First-principles data

Q: What does r2SCAN+rVV10 give for a t-Hf0.5Zr0.5O2 (101) slab in vacuum (P42/nmc, 5 cation layers) (4 H2O adsorbed on each side of the slab per 45 Å² cell, Hf and Zr on alternating planes, indexed to a 3.6 × 3.6 × 5.2 Å bulk cell) (remark: not checked against measurements; it may have no barrier to the lower form; sensitive to the arrangement of H; only metastable)?
A: The ⟨d(OH–cation)⟩ for OH shared by 3 cations (lower-vacuum-level surface) is 2.35 Å, the mean q_Bader of OH bound to 3 cations (face with lower E_vac) is -0.71 e, the mean bond distance of H2O attached to 1 cation on the side with the lower vacuum level is 2.44 Å and the mean Bader charge on H2O coordinated to 1 cation on the lower-vacuum-level side is -0.02 e.

Q: What does r2SCAN+rVV10 give for a t-ZrO2 (101) slab in vacuum (P42/nmc, 5 cation layers) (orientation given for a 3.6 × 3.6 × 5.2 Å bulk cell, each surface carrying 4 adsorbed H2O per 45 Å²) (remark: not checked against measurements)?
A: The average bond length of surface OH bridging 3 metal atoms is 2.37 Å, the average Bader charge on surface OH groups coordinated to 3 metal atoms is -0.72 e, the mean cation–H2O bond distance for 1-fold coordinated H2O at the surface is 2.43 Å and the avg. H2O Bader charge (at the surface, bound to 1 cation) is -0.02 e.

Q: What does r2SCAN+rVV10 give for a free-standing (110) film of 8 cation layers cut from polar orthorhombic (Pca21) HfO2 (polar axis c, with 2 H2O taken up on each face per 36 Å² cell) (remark: not checked against measurements)?
A: The average bond length of surface OH bridging 3 metal atoms is 2.25 Å and the average Bader charge on surface OH groups coordinated to 3 metal atoms is -0.68 e.

Task: estimate the r2SCAN+rVV10 result for a free-standing (01-12) film of 8 cation layers cut from α (corundum, R-3c) Ga2O3 (indexed on a 5.0 × 5.0 × 13.4 Å cell, with 1 H2O taken up on each face per 27 Å² cell) (remark: not checked against measurements).
Answer: average bond length of surface OH bridging 3 metal atoms 2.07 Å and average Bader charge on surface OH groups coordinated to 3 metal atoms -0.65 e